1. beta-gallium oxide, O vacancy defect complexed with a Li substitutional on Ga, charge -1, spin 1/2, on the O site with 3 Ga at a mean 1.91 Å and the Ga site with 6 O at a mean 2.00 Å, about C1 symmetry, nucleus: Ga with 3 O at 1.85 to 1.90 Å, with the most spin: PBEsol on HSE06 geometries (remark: this charge is never the stable one; the isotropic part lacks core polarization) A_iso(⁶⁹Ga) 2748 MHz, ⁶⁹Ga anisotropic hyperfine parameter b (A∥ = a + 2b) 73.9 MHz